{"formula": "monoclinic HfO2(001) film on an amorphous SiO2 substrate", "case": "O vacancy with added 2 H (charge -2; 1.2 Å into the monoclinic HfO2 from the interface; nearest its centre are H at 0.9 Å, H at 1.2 Å and Hf at 1.7 Å) in a stack", "xc": "PBEsol on HSE06 geometries", "remark": "atoms' shifts narrowly missed their lab check; one small model of the interface", "initial-state Hf 4f core-electron binding energy shift (ΔCEBE) induced by the defect on one atom lying 1.7 Å from its centre, the lower in value of 2 classes at that radius [eV]": -1.38, "initial-state Hf 4f core-level shift (CLS) in binding energy due to the defect for a single atom at 1.7 Å from its centre (higher in value of 2 inequivalent sites there) [eV]": -0.81, "change in initial-state O 1s binding energy caused by the defect at one atom 2.6 Å from its centre [eV]": -0.67, "change in initial-state Hf 4f binding energy caused by the defect at one atom 2.7 Å from its centre [eV]": -0.90, "change in initial-state O 1s binding energy caused by the defect at one atom 2.9 Å from its centre [eV]": -0.40, "initial-state O 1s core-electron binding energy shift (ΔCEBE) induced by the defect on one atom lying 3.0 Å from its centre, the lower in value of 2 classes at that radius [eV]": -0.62}